We ran GGA-PBEsol on the (100) surface of MnAs (Pnma) (5.4 Å film) and found that its mean nearest-neighbor separation is 2.422 Å, its z_max − z_min of the slab's atomic positions is 5.074 Å and its minimum interatomic distance is 2.414 Å.